{"formula": "unsupported (110) slab of rutile TiO2 (space group P42/mnm) containing 4 cation layers", "case": "2×1 periodicity, peroxide formed by adding 2 O to each face per 38 Å² cell", "xc": "PBEsol on r2SCAN+rVV10 geometries", "remark": "not checked against measurements; these methods wrongly put other TiO2 phases below rutile", "energy relative to the bulk rutile (P42/mnm) phase and free O2 at 0 K [meV per cation]": 342.8}